Simulation summary

Ca1 In5 Mg1 (P4/mmm, #123)
functional: DFT-r2SCAN
absolute value of the nuclear quadrupole coupling constant of magnesium: 0.969 MHz
highest nuclear quadrupole resonance frequency of magnesium: 0.291 MHz

Al6 Ca2 Zn3 (P-62m, #189)
functional: DFT-r2SCAN
absolute value of the nuclear quadrupole coupling constant of zinc: 7.41 MHz
highest nuclear quadrupole resonance frequency of zinc: 2.11 MHz

Bi1 Hf2 Pd9 (P4/mmm, #123)
functional: DFT-r2SCAN
absolute value of the nuclear quadrupole coupling constant of bismuth: 140 MHz
highest nuclear quadrupole resonance frequency of bismuth: 23.3 MHz

CdSnGeBr6 (P-31c)
functional: r²SCAN+rVV10
absolute value of the nuclear quadrupole coupling constant of germanium: 2.78 MHz
highest nuclear quadrupole resonance frequency of germanium: 0.464 MHz
principal component of the electric field gradient at the bromine site: -22.4 ×10²¹ V/m²
η of the EFG at Br: 0.60
absolute value of the nuclear quadrupole coupling constant of bromine: 167 MHz
highest nuclear quadrupole resonance frequency of bromine: 88.5 MHz